Computed values

Calculations on AgMgAsO4 (I-4) with HSE06 yield a computed bandgap of 3.52 eV.
With r2SCAN, we obtain for Ca2SnN2 (calcium tin nitride) (#64) a Sn 5s electron count per atom (filled states) of 1.3, a DOS-weighted average of E − EF over occupied Sn 5s states of -8.06 eV, a Sn 5p electron count per atom (filled states) of 2.1, a DOS-weighted average of E − EF over occupied Sn 5p states of -3.48 eV, a N 2p electron count per atom (filled states) of 4.6 and a DOS-weighted average of E − EF over occupied N 2p states of -2.22 eV.
With r2SCAN, we obtain for Pd8Au2Te (palladium gold telluride) (#12) a palladium 4d density of states at the Fermi energy per eV per palladium atom of 0.52, a gold 5d density of states at the Fermi energy per eV per gold atom of 0.16, a tellurium 5s density of states at the Fermi energy per eV per tellurium atom of 0.10 and a tellurium 5p density of states at the Fermi energy per eV per tellurium atom of 0.49.
With r2SCAN+U, we obtain for Na2CoGa2O6 (sodium cobalt gallium oxide) (#12) a largest magnetic moment from the spin density integrated over an atomic sphere of 1.07 Bohr magnetons.
Calculations on HfTi5N6 (C2/m) with r2SCAN yield an average Bader charge of Hf of 2.16 e, an average Bader charge of Ti of 1.81 e and an average Bader charge of N of -1.87 e.
With r2SCAN shifted to the HSE06 gap, we obtain for GaGeF5 (#71) a n(0) of 1.61, an ε_inf of 2.58, an optical constant n at 589 nm of 1.63, a long-wavelength Δn of 0.031, a birefringence at a wavelength of 589 nm of 0.029 and a reciprocal dispersive power of 36.
With r2SCAN+rVV10, we obtain for AuLaSrTe2Se (#63) a stiffness matrix element C11 of 84.5 GPa, a stiffness matrix element C12 of 34.2 GPa, a stiffness matrix element C13 of 23.7 GPa, a stiffness matrix element C22 of 69.9 GPa, a stiffness matrix element C23 of 33.2 GPa and a stiffness matrix element C33 of 82.8 GPa.
Calculations on Ca2Pd4GeSb3 (P-4m2) with r2SCAN yield a R(450 nm) of 25 %, a R(550 nm) of 58 %, a R(633 nm) of 65 % and a R(650 nm) of 66 %.